Relaxed structures from a DFT study of these cases:
- C on Si's site with added H near the interface of SiO2 on Si(001) (model 3)
- C on Si's site near the interface of SiO2 on Si(001) (model 3)

They can include metastable forms and reference structures, such as a clean host or a free molecule. Learned potentials proposed many of the starting structures, and made any amorphous part.

A periodic cell (CH7O69Si132, charge +1), relaxed in r2SCAN:
209
Lattice="10.8886 0 0 0 10.8886 0 0.5359 0.1607 30.0152" pbc="T T T"
O 2.819 8.199 0.16
O 8.324 2.711 0.253
Si 4.421 4.107 0.63
Si 1.668 7.103 0.61
Si 3.939 9.321 0.632
Si 1.297 1.293 0.715
Si 7.258 1.564 0.78
Si 9.438 3.78 0.84
Si 7.463 7.383 0.779
Si 9.154 9.104 0.756
Si 2.835 5.413 1.847
Si 2.838 0.042 1.978
Si 8.33 5.524 1.983
Si 0.104 8.211 1.981
Si 5.586 8.218 1.95
Si 5.689 2.777 2.069
Si 8.312 10.851 2.107
Si 0.051 2.62 2.18
Si 4.236 1.396 3.338
Si 1.498 4.094 3.321
Si 4.229 6.771 3.269
Si 6.99 4.173 3.422
Si 9.723 6.798 3.389
Si 1.464 9.578 3.36
Si 6.849 9.575 3.417
Si 9.639 1.276 3.53
Si 2.863 8.163 4.648
Si 2.864 2.752 4.7
Si 0.175 5.441 4.743
Si 5.56 5.486 4.741
Si 8.287 8.179 4.7
Si 5.543 0.053 4.775
Si 8.307 2.746 4.78
Si 0.153 10.86 4.831
Si 1.513 1.394 6.103
Si 6.925 1.399 6.13
Si 4.207 4.111 6.093
Si 9.7 4.088 6.117
Si 1.526 6.825 6.077
Si 6.935 6.845 6.099
Si 4.184 9.533 6.075
Si 9.634 9.507 6.123
Si 8.305 5.457 7.434
Si 0.135 8.157 7.443
Si 2.848 10.903 7.449
Si 0.163 2.735 7.492
Si 5.569 2.765 7.463
Si 2.857 5.473 7.474
Si 5.568 8.214 7.461
Si 8.294 10.903 7.478
Si 4.208 1.394 8.795
Si 9.665 1.376 8.84
Si 6.949 4.113 8.816
Si 4.222 6.843 8.832
Si 9.668 6.8 8.801
Si 1.476 9.542 8.8
Si 1.514 4.101 8.864
Si 6.915 9.571 8.859
Si 5.55 0.1 10.198
Si 2.92 2.748 10.211
Si 8.294 2.747 10.192
Si 10.993 5.446 10.192
Si 5.601 5.478 10.175
Si 8.291 8.143 10.151
Si 2.841 8.213 10.176
Si 11.028 10.891 10.185
Si 1.539 1.369 11.519
Si 1.494 6.801 11.509
Si 9.623 9.511 11.492
Si 4.192 9.618 11.528
Si 6.882 1.478 11.601
Si 4.316 4.114 11.593
Si 9.617 4.109 11.589
Si 6.957 6.796 11.575
Si 11.061 2.732 12.825
Si 10.939 8.095 12.823
Si 5.575 8.241 12.808
Si 8.199 10.857 12.798
Si 2.911 5.477 12.858
Si 2.892 0.088 12.962
Si 5.758 2.985 13.143
Si 8.165 5.343 13.052
Si 9.548 1.386 14.018
Si 1.423 9.472 14.112
Si 1.562 4.08 14.18
C 6.995 4.222 14.242
Si 4.331 6.846 14.17
Si 9.63 6.771 14.319
Si 6.893 9.524 14.263
Si 4.26 1.51 14.427
Si 8.272 3.055 15.14
Si 5.914 5.517 15.406
Si 10.845 10.803 15.364
Si 2.81 8.142 15.469
Si 11.126 5.415 15.558
Si 8.25 8.17 15.646
Si 5.479 10.816 15.684
Si 2.966 2.999 15.763
H 7.385 2.078 16.02
O 1.031 0.902 16.112
Si 9.979 3.709 16.644
Si 4.297 4.577 16.746
Si 1.852 6.537 16.869
Si 3.933 9.544 16.916
Si 9.421 9.726 16.877
Si 7.03 0.88 17.169
Si 0.688 2.055 17.201
O 2.166 2.74 17.231
Si 6.907 6.989 17.169
O 3.193 5.679 17.304
O 8.37 10.917 17.416
H 3.042 10.481 17.658
O 5.097 3.948 18.017
H 9.517 4.094 17.983
O 1.123 7.133 18.2
O 10.061 8.967 18.179
O 6.789 1.941 18.343
Si 5.374 8.431 18.337
O 11.065 1.303 18.528
Si 6.309 3.402 18.915
O 9.569 6.428 18.93
Si 10.659 7.641 18.928
O 7.572 4.416 18.958
Si 7.996 5.998 19.13
O 5.999 9.762 19.149
O 4.815 7.43 19.51
Si 10.857 1.24 20.131
O 5.732 3.188 20.379
O 11.077 8.105 20.414
O 9.275 1.147 20.503
Si 5.649 10.359 20.648
O 4.707 0.781 20.655
O 0.609 2.588 20.707
O 7.711 6.323 20.705
O 0.67 10.762 20.669
O 3.193 2.855 21.074
Si 4.561 7.622 21.111
Si 4.685 2.301 21.233
O 7.032 10.8 21.322
O 1.582 4.93 21.405
O 3.037 7.21 21.434
O 4.873 9.182 21.445
Si 10.945 9.419 21.355
Si 8.578 0.188 21.623
Si 1.731 3.311 21.61
O 9.36 9.66 21.604
O 5.527 6.688 21.991
Si 7.017 6.094 22.17
Si 2.328 6.046 22.311
O 6.968 4.528 22.606
O 5.24 2.448 22.746
O 0.808 9.169 22.751
O 8.725 0.885 23.058
O 1.44 2.829 23.118
O 3.473 5.225 23.106
O 7.743 6.931 23.347
O 1.352 6.701 23.409
Si 6.209 3.46 23.58
H 1.894 3.236 23.864
Si 0.679 8.073 23.936
O 10.031 7.761 24.237
O 7.233 2.546 24.424
Si 8.096 1.179 24.512
O 5.327 4.305 24.64
Si 3.923 5.093 24.646
Si 8.604 7.207 24.694
O 7.178 10.792 24.948
O 2.74 4.2 25.316
O 4.076 6.547 25.318
O 1.379 8.634 25.258
O 9.337 1.421 25.517
O 8.759 5.805 25.505
O 7.956 8.345 25.657
O 5.439 8.814 25.736
Si 6.887 9.533 25.938
H 2.859 10.589 25.885
O 0.771 2.677 26.174
Si 4.545 7.637 26.426
Si 2.155 9.427 26.437
Si 10.165 2.223 26.647
Si 2.05 3.553 26.629
O 9.362 3.598 26.983
Si 8.99 5.182 26.985
O 3.238 8.363 27.052
O 3.145 2.603 27.336
O 5.319 4.138 27.417
O 6.945 10.149 27.444
O 5.401 6.817 27.541
O 1.656 4.764 27.615
O 1.095 9.944 27.55
O 5.404 1.431 27.735
O 10.208 6.018 27.684
O 7.623 5.371 27.819
O 10.352 1.178 27.879
Si 4.598 2.804 28.012
Si 6.04 5.434 28.099
Si 6.168 0.214 28.499
Si 0.593 5.522 28.564
Si 11.035 10.761 28.574
O 9.931 9.741 29.197
O 1.383 6.726 29.3
O 5.099 10.189 29.307
H 7.714 7.301 29.361
O 7.222 0.911 29.501
O 4.446 3.096 29.602
O 10.911 4.453 29.625
O 5.789 5.344 29.707
H 2.363 2.409 29.753
O 0.983 0.342 29.874

A periodic cell (CH7O69Si132, charge +1), relaxed in r2SCAN:
209
Lattice="10.8886 0 0 0 10.8886 0 0.5359 0.1607 30.0152" pbc="T T T"
O 2.801 8.218 0.148
O 8.311 2.728 0.242
Si 4.4 4.122 0.623
Si 1.647 7.122 0.591
Si 3.925 9.339 0.615
Si 1.282 1.316 0.706
Si 9.138 9.123 0.743
Si 7.244 1.581 0.766
Si 9.422 3.802 0.824
Si 7.444 7.404 0.765
Si 2.813 5.433 1.837
Si 5.569 8.239 1.941
Si 2.825 0.065 1.964
Si 8.312 5.546 1.97
Si 0.087 8.232 1.97
Si 5.674 2.797 2.058
Si 8.298 10.871 2.097
Si 10.924 2.646 2.17
Si 4.219 1.419 3.327
Si 1.478 4.119 3.315
Si 4.207 6.795 3.257
Si 1.447 9.602 3.345
Si 6.97 4.199 3.407
Si 9.703 6.821 3.377
Si 6.831 9.599 3.407
Si 9.622 1.301 3.519
Si 2.843 8.189 4.639
Si 2.847 2.775 4.692
Si 0.154 5.467 4.737
Si 5.54 5.513 4.731
Si 8.268 8.203 4.693
Si 5.526 0.079 4.766
Si 8.287 2.774 4.766
Si 0.137 10.884 4.823
Si 1.498 1.417 6.097
Si 6.908 1.431 6.116
Si 4.186 4.139 6.084
Si 9.675 4.114 6.107
Si 1.504 6.854 6.067
Si 6.913 6.872 6.091
Si 9.616 9.531 6.115
Si 4.165 9.561 6.064
Si 8.282 5.484 7.429
Si 11.005 8.183 7.444
Si 2.835 0.04 7.45
Si 8.275 0.047 7.465
Si 0.138 2.758 7.48
Si 5.554 2.797 7.453
Si 2.832 5.501 7.465
Si 5.547 8.248 7.454
Si 4.197 1.431 8.787
Si 9.65 1.396 8.834
Si 1.475 4.133 8.849
Si 6.928 4.142 8.816
Si 9.64 6.828 8.797
Si 4.197 6.875 8.818
Si 1.46 9.567 8.802
Si 6.891 9.617 8.847
Si 8.266 8.192 10.132
Si 5.54 0.149 10.207
Si 2.882 2.783 10.181
Si 8.285 2.769 10.184
Si 5.574 5.518 10.164
Si 10.954 5.468 10.2
Si 2.822 8.234 10.182
Si 11.011 10.913 10.193
Si 1.531 1.401 11.51
Si 1.464 6.818 11.514
Si 6.935 6.852 11.545
Si 9.607 9.526 11.499
Si 4.176 9.653 11.519
Si 6.884 1.528 11.616
Si 9.581 4.127 11.606
Si 4.253 4.158 11.552
Si 11.085 2.779 12.837
Si 10.907 8.089 12.849
Si 5.56 8.289 12.805
Si 8.186 10.864 12.819
Si 2.872 5.503 12.877
Si 2.875 0.113 12.965
Si 8.099 5.396 13.018
Si 5.687 3.065 13.08
Si 9.657 1.329 13.981
C 6.767 4.432 14.102
Si 1.406 9.476 14.114
Si 1.587 4.066 14.246
Si 4.244 6.95 14.159
Si 9.598 6.731 14.339
Si 6.9 9.531 14.283
Si 4.316 1.508 14.375
H 7.386 3.801 14.77
Si 5.804 5.657 15.351
Si 10.851 10.767 15.445
Si 2.791 8.224 15.524
Si 11.125 5.395 15.61
Si 8.264 8.162 15.66
Si 5.599 10.915 15.694
Si 8.782 2.283 15.824
Si 3.082 2.955 15.758
O 1.098 0.857 16.106
Si 4.318 4.611 16.729
Si 10.253 3.662 16.917
Si 1.858 6.555 16.895
Si 4.01 9.64 16.895
Si 9.412 9.675 16.967
Si 7.279 0.983 17.076
Si 6.889 7.002 17.164
Si 0.93 1.946 17.296
O 2.439 2.541 17.27
O 3.169 5.653 17.3
O 8.294 10.7 17.621
H 3.133 10.559 17.675
O 5.162 4.023 17.987
O 10.148 8.916 18.207
O 6.781 1.936 18.29
H 9.847 3.945 18.304
O 1.165 7.072 18.273
Si 5.372 8.449 18.337
O 0.378 1.147 18.578
Si 6.35 3.391 18.868
O 7.638 4.386 18.907
O 9.583 6.396 18.918
Si 10.693 7.588 18.977
Si 8.007 5.975 19.101
O 6.004 9.728 19.185
O 4.744 7.452 19.483
Si 10.943 1.153 20.169
O 5.771 3.184 20.338
O 9.345 1.069 20.473
O 11.076 8.038 20.476
O 4.738 0.772 20.666
O 0.652 2.53 20.723
O 7.71 6.305 20.675
Si 5.667 10.34 20.664
O 0.73 10.689 20.763
O 3.234 2.863 21.027
Si 4.537 7.623 21.094
Si 4.726 2.305 21.201
O 7.061 10.773 21.328
O 1.593 4.896 21.416
Si 10.965 9.354 21.421
O 3.021 7.202 21.453
O 4.874 9.17 21.466
Si 8.61 0.155 21.613
Si 1.778 3.279 21.606
O 9.382 9.622 21.653
O 5.516 6.663 21.937
Si 7.009 6.09 22.137
Si 2.339 6.015 22.32
O 6.984 4.529 22.588
O 5.259 2.463 22.722
O 0.821 9.1 22.819
O 8.752 0.898 23.029
O 1.529 2.774 23.114
O 3.503 5.204 23.098
O 7.706 6.937 23.328
O 1.37 6.632 23.448
Si 6.228 3.464 23.564
H 1.969 3.204 23.855
Si 0.672 7.987 23.982
O 10.019 7.665 24.23
O 7.253 2.546 24.404
Si 8.118 1.181 24.482
O 5.354 4.304 24.638
Si 3.949 5.09 24.64
Si 8.568 7.182 24.681
O 7.199 10.795 24.921
O 2.764 4.205 25.317
O 4.095 6.55 25.303
O 1.324 8.529 25.337
O 9.355 1.418 25.494
O 8.678 5.782 25.505
O 7.96 8.349 25.637
O 5.445 8.825 25.716
H 2.803 10.534 25.81
Si 6.895 9.543 25.915
O 0.772 2.698 26.157
Si 4.563 7.643 26.409
Si 2.14 9.388 26.44
Si 10.171 2.225 26.626
Si 2.051 3.567 26.62
O 9.354 3.589 26.972
Si 8.968 5.168 26.977
O 3.261 8.363 27.052
O 3.132 2.609 27.339
O 5.304 4.149 27.415
O 6.943 10.165 27.421
O 5.43 6.827 27.52
O 1.653 4.778 27.606
O 10.198 6.017 27.645
O 1.12 9.941 27.574
O 5.397 1.443 27.725
O 10.367 1.18 27.857
O 7.624 5.345 27.854
Si 4.587 2.812 28.007
Si 6.037 5.439 28.097
Si 6.164 0.224 28.48
Si 0.578 5.538 28.54
Si 11.038 10.767 28.569
O 9.922 9.754 29.184
O 1.361 6.748 29.279
H 7.692 7.324 29.348
O 5.096 10.196 29.289
O 7.214 0.921 29.489
O 4.435 3.103 29.599
O 10.891 4.478 29.609
H 2.339 2.429 29.737
O 5.761 5.365 29.703
O 0.962 0.358 29.882

A periodic cell (CH7O69Si132, net moment 1 μB), relaxed in r2SCAN:
209
Lattice="10.8886 0 0 0 10.8886 0 0.5359 0.1607 30.0152" pbc="T T T"
O 2.82 8.18 0.161
O 8.331 2.695 0.251
Si 1.667 7.089 0.617
Si 3.933 9.306 0.64
Si 1.294 1.263 0.728
Si 4.405 4.101 0.652
Si 9.143 9.085 0.744
Si 7.254 1.561 0.783
Si 9.451 3.758 0.839
Si 7.46 7.359 0.768
Si 2.823 5.399 1.859
Si 5.585 8.192 1.941
Si 2.835 0.016 1.988
Si 8.333 5.5 1.971
Si 0.095 8.193 1.972
Si 5.684 2.761 2.069
Si 8.302 10.829 2.095
Si 0.054 2.598 2.185
Si 4.24 1.369 3.336
Si 1.499 4.067 3.326
Si 4.229 6.747 3.264
Si 6.996 4.145 3.412
Si 9.723 6.77 3.379
Si 1.46 9.545 3.357
Si 6.849 9.545 3.409
Si 9.638 1.242 3.519
Si 2.86 8.129 4.641
Si 2.867 2.72 4.695
Si 0.17 5.41 4.738
Si 5.559 5.45 4.723
Si 8.284 8.143 4.69
Si 8.305 2.707 4.766
Si 0.148 10.824 4.822
Si 5.543 10.906 4.767
Si 1.516 1.353 6.085
Si 6.929 1.357 6.119
Si 9.698 4.045 6.1
Si 4.214 4.075 6.083
Si 1.527 6.788 6.068
Si 6.93 6.798 6.079
Si 4.186 9.493 6.062
Si 9.635 9.466 6.111
Si 5.575 2.723 7.448
Si 8.296 5.405 7.41
Si 0.135 8.115 7.433
Si 5.564 8.16 7.439
Si 2.847 10.86 7.43
Si 0.162 2.686 7.468
Si 2.858 5.43 7.459
Si 8.293 10.852 7.466
Si 4.214 1.344 8.767
Si 9.675 1.322 8.817
Si 1.511 4.05 8.833
Si 6.96 4.058 8.808
Si 9.658 6.744 8.767
Si 4.218 6.799 8.821
Si 1.479 9.502 8.785
Si 6.919 9.496 8.831
Si 10.973 5.384 10.148
Si 8.295 8.071 10.137
Si 5.554 10.91 10.144
Si 2.913 2.695 10.173
Si 8.311 2.679 10.175
Si 5.6 5.426 10.151
Si 2.828 8.165 10.166
Si 11.03 10.842 10.174
Si 1.542 1.328 11.501
Si 6.91 1.351 11.536
Si 4.31 4.05 11.541
Si 1.444 6.747 11.466
Si 9.639 9.435 11.473
Si 4.192 9.575 11.5
Si 9.645 4.039 11.572
Si 6.972 6.714 11.567
Si 11.095 2.689 12.84
Si 2.875 5.44 12.781
Si 10.92 8.022 12.835
Si 5.603 8.209 12.758
Si 8.236 10.773 12.777
Si 2.889 10.934 12.939
Si 5.755 2.83 13.024
Si 8.166 5.212 13.038
Si 9.572 1.323 13.997
Si 4.286 6.836 14.047
C 7.021 3.988 14.094
Si 1.444 9.412 14.094
Si 1.6 4.069 14.202
Si 6.874 9.491 14.249
H 4.494 4.123 14.293
Si 9.586 6.686 14.337
Si 4.261 1.464 14.385
Si 5.554 5.016 14.926
Si 8.182 2.801 15.212
Si 10.844 10.723 15.322
Si 2.882 8.145 15.457
Si 11.132 5.387 15.575
Si 8.158 8.083 15.657
Si 5.575 10.894 15.659
Si 3.019 2.995 15.834
O 0.987 0.818 16.136
Si 9.942 3.65 16.57
Si 7.256 1.242 16.792
Si 1.864 6.576 16.85
Si 9.342 9.732 16.832
Si 4.327 4.617 16.872
Si 4.021 9.606 16.869
Si 0.648 2.016 17.177
O 2.137 2.677 17.235
O 8.379 0.121 17.273
O 3.196 5.72 17.337
Si 6.975 7.223 17.503
H 3.062 10.532 17.536
H 9.476 4.046 17.911
O 6.856 2.134 18.108
O 5.185 4.212 18.18
O 1.143 7.245 18.155
O 10.005 9.01 18.156
O 11.024 1.315 18.537
Si 5.376 8.611 18.457
Si 6.427 3.474 18.909
Si 10.686 7.728 18.908
O 9.665 6.46 18.999
O 7.665 4.51 19.088
Si 8.091 6.085 19.265
O 5.914 9.932 19.297
O 4.73 7.606 19.59
Si 10.868 1.336 20.139
O 5.887 3.051 20.354
O 11.119 8.232 20.381
O 9.297 1.288 20.575
O 0.679 2.692 20.634
O 0.675 10.877 20.733
Si 5.626 10.459 20.805
O 4.597 0.811 20.867
O 7.854 6.403 20.852
O 3.282 3.059 20.956
Si 4.713 2.384 21.233
Si 4.58 7.711 21.201
O 1.602 5.034 21.407
Si 10.935 9.512 21.35
O 7.018 10.98 21.416
Si 1.804 3.412 21.532
O 3.056 7.33 21.567
O 4.974 9.226 21.64
O 9.339 9.75 21.563
Si 8.587 0.295 21.653
O 5.545 6.677 21.975
Si 7.047 6.148 22.238
Si 2.327 6.124 22.357
O 7.022 4.579 22.666
O 5.188 2.605 22.766
O 0.755 9.221 22.765
O 1.565 2.848 23.025
O 8.781 0.916 23.124
O 3.459 5.28 23.149
O 1.313 6.744 23.443
O 7.678 7.003 23.458
Si 6.213 3.53 23.613
H 2.023 3.237 23.777
Si 0.652 8.129 23.949
O 10.009 7.819 24.284
O 7.197 2.553 24.441
Si 8.076 1.197 24.542
O 5.356 4.397 24.682
Si 3.918 5.123 24.68
Si 8.596 7.253 24.764
O 7.158 10.799 24.951
O 2.76 4.176 25.318
O 1.379 8.693 25.259
O 4.016 6.57 25.376
O 8.776 5.838 25.548
O 9.277 1.434 25.596
O 5.433 8.816 25.75
O 7.964 8.377 25.751
H 2.857 10.641 25.904
Si 6.87 9.555 25.961
O 0.743 2.677 26.162
Si 2.15 9.476 26.444
Si 4.522 7.664 26.458
Si 2.019 3.558 26.615
Si 10.146 2.241 26.684
O 9.365 3.626 27.024
Si 8.97 5.203 27.025
O 3.228 8.419 27.076
O 3.091 2.615 27.369
O 5.257 4.157 27.436
O 6.912 10.184 27.456
O 1.6 4.793 27.56
O 5.37 6.839 27.577
O 1.082 9.981 27.553
O 5.357 1.448 27.747
O 7.576 5.364 27.818
O 10.159 6.043 27.766
O 10.357 1.212 27.926
Si 4.548 2.817 28.032
Si 6 5.444 28.117
Si 6.132 0.238 28.512
Si 0.578 5.52 28.576
Si 11.019 10.769 28.594
O 9.911 9.735 29.184
O 1.394 6.709 29.301
O 5.076 10.199 29.318
H 7.71 7.28 29.351
O 7.197 0.935 29.497
O 4.412 3.1 29.622
O 10.942 4.419 29.628
H 2.352 2.354 29.742
O 5.769 5.341 29.726
O 0.957 0.308 29.913

A periodic cell (CH7O69Si132, net moment 1 μB), relaxed in r2SCAN:
209
Lattice="10.8886 0 0 0 10.8886 0 0.5359 0.1607 30.0152" pbc="T T T"
O 2.818 8.185 0.167
O 8.325 2.699 0.254
Si 4.407 4.11 0.638
Si 1.663 7.094 0.623
Si 3.934 9.31 0.645
Si 1.293 1.284 0.731
Si 9.143 9.105 0.749
Si 7.249 1.564 0.786
Si 9.443 3.77 0.833
Si 7.459 7.375 0.778
Si 2.825 5.402 1.862
Si 2.828 0.023 1.991
Si 8.329 5.51 1.977
Si 0.092 8.202 1.978
Si 5.582 8.2 1.957
Si 5.677 2.77 2.069
Si 8.298 10.839 2.109
Si 0.046 2.611 2.187
Si 4.233 1.376 3.344
Si 1.495 4.074 3.335
Si 4.226 6.75 3.279
Si 6.99 4.153 3.42
Si 9.719 6.779 3.388
Si 1.456 9.553 3.368
Si 6.845 9.553 3.425
Si 9.633 1.255 3.531
Si 2.858 2.723 4.709
Si 0.166 5.417 4.75
Si 5.557 5.454 4.745
Si 2.853 8.133 4.656
Si 8.281 8.149 4.706
Si 5.535 0.026 4.783
Si 8.297 2.717 4.782
Si 0.141 10.832 4.836
Si 1.508 1.357 6.109
Si 6.921 1.367 6.138
Si 4.207 4.075 6.102
Si 9.692 4.053 6.119
Si 1.521 6.791 6.087
Si 6.932 6.806 6.102
Si 4.177 9.498 6.079
Si 9.629 9.472 6.13
Si 8.297 5.412 7.441
Si 0.152 2.693 7.493
Si 5.561 2.723 7.477
Si 2.851 5.43 7.481
Si 11.017 8.118 7.455
Si 5.559 8.167 7.459
Si 2.838 10.86 7.457
Si 8.284 10.861 7.485
Si 4.2 1.341 8.804
Si 9.665 1.325 8.846
Si 6.947 4.066 8.831
Si 4.218 6.795 8.84
Si 9.662 6.75 8.806
Si 1.472 9.497 8.816
Si 1.508 4.049 8.864
Si 6.901 9.518 8.855
Si 8.277 8.092 10.145
Si 2.899 2.686 10.216
Si 8.288 2.683 10.198
Si 5.593 5.428 10.189
Si 10.992 5.391 10.195
Si 2.839 8.161 10.189
Si 11.025 10.842 10.205
Si 5.532 10.914 10.203
Si 1.498 6.741 11.515
Si 9.613 9.446 11.491
Si 1.538 1.31 11.555
Si 6.877 1.383 11.59
Si 4.301 4.039 11.584
Si 9.625 4.043 11.583
Si 6.951 6.757 11.58
Si 4.176 9.556 11.564
Si 10.933 8.033 12.818
Si 5.57 8.188 12.843
Si 8.198 10.778 12.809
Si 11.049 2.667 12.855
Si 2.916 5.412 12.862
Si 8.152 5.268 13.009
Si 2.878 10.905 13.019
Si 5.743 2.88 13.103
Si 9.512 1.331 14.037
C 6.985 4.115 14.097
Si 1.57 4.023 14.194
Si 4.335 6.767 14.194
Si 1.365 9.41 14.159
Si 9.63 6.693 14.292
Si 6.881 9.48 14.307
Si 4.28 1.406 14.492
Si 8.124 2.915 15.12
Si 5.962 5.338 15.301
Si 10.755 10.737 15.411
Si 2.784 8.06 15.481
Si 11.11 5.346 15.57
Si 8.256 8.084 15.623
Si 2.97 2.927 15.786
Si 5.566 10.786 15.818
H 7.155 2.116 15.904
O 0.966 0.802 16.177
Si 9.878 3.64 16.553
Si 4.354 4.487 16.744
Si 1.866 6.439 16.888
Si 4.033 9.366 16.902
Si 9.35 9.628 16.943
Si 7.035 6.675 17.03
Si 0.611 2.034 17.171
O 2.102 2.696 17.215
O 3.216 5.572 17.287
O 8.281 10.655 17.67
Si 6.793 0.427 17.8
H 9.446 4.035 17.901
H 3.205 10.143 17.869
O 5.185 3.955 18.048
Si 5.36 7.84 18.003
O 10.159 8.843 18.13
O 6.965 1.984 18.242
O 1.207 7.012 18.275
O 10.966 1.379 18.543
Si 6.394 3.337 18.917
Si 10.733 7.566 18.95
O 9.647 6.352 18.985
O 5.973 10.608 19.034
O 7.637 4.358 19.122
Si 8.069 5.933 19.133
O 4.883 7.153 19.423
Si 10.802 1.319 20.14
O 5.778 3.033 20.363
O 11.095 8.129 20.427
O 9.228 1.239 20.565
Si 5.604 10.592 20.614
O 0.609 10.824 20.649
O 0.591 2.658 20.71
O 7.739 6.401 20.675
O 4.517 0.829 20.991
O 3.188 3.063 21.008
Si 4.627 7.613 20.957
O 4.939 9.193 21.039
Si 4.623 2.412 21.293
Si 10.896 9.47 21.316
O 1.539 5.04 21.43
O 3.102 7.258 21.364
O 6.967 10.892 21.419
O 9.299 9.698 21.538
Si 8.537 0.236 21.647
Si 1.712 3.418 21.582
O 5.583 6.83 21.994
Si 7.063 6.196 22.142
Si 2.362 6.147 22.281
O 6.983 4.632 22.594
O 0.729 9.277 22.741
O 5.133 2.679 22.804
O 8.738 0.87 23.11
O 1.482 2.891 23.089
O 3.488 5.314 23.101
O 7.825 7.007 23.321
O 1.424 6.847 23.384
Si 6.208 3.601 23.589
H 1.963 3.295 23.82
Si 0.708 8.186 23.929
O 10.097 7.8 24.325
O 7.218 2.615 24.378
Si 8.06 1.236 24.521
Si 3.922 5.173 24.645
O 5.381 4.481 24.673
Si 8.636 7.273 24.697
O 7.111 10.875 24.976
O 1.45 8.787 25.212
O 2.77 4.219 25.297
O 3.992 6.617 25.348
O 8.745 5.872 25.522
O 9.282 1.477 25.55
O 7.96 8.427 25.625
O 5.43 8.838 25.746
Si 6.866 9.583 25.936
H 2.902 10.703 25.985
O 0.756 2.708 26.152
Si 4.517 7.683 26.448
Si 2.175 9.521 26.456
Si 2.04 3.585 26.599
Si 10.151 2.269 26.652
O 9.365 3.654 26.987
Si 8.973 5.232 26.995
O 3.232 8.439 27.084
O 3.117 2.635 27.336
O 5.302 4.145 27.422
O 5.366 6.833 27.548
O 1.067 9.988 27.543
O 6.928 10.167 27.454
O 1.623 4.804 27.567
O 5.365 1.435 27.745
O 10.18 6.06 27.721
O 7.594 5.397 27.815
O 10.347 1.226 27.887
Si 4.571 2.817 28.017
Si 6.013 5.45 28.101
Si 6.145 0.226 28.509
Si 0.579 5.531 28.563
Si 11.011 10.795 28.579
O 9.908 9.767 29.191
O 1.386 6.716 29.307
O 5.089 10.19 29.321
H 7.703 7.296 29.362
O 7.204 0.93 29.499
O 4.424 3.107 29.605
O 10.915 4.436 29.608
O 5.768 5.352 29.709
H 2.37 2.39 29.767
O 0.96 0.351 29.884
